Calculations on L12 Pd₃Sc with DFT-PBE yield a formation energy per atom of -0.9 eV per atom.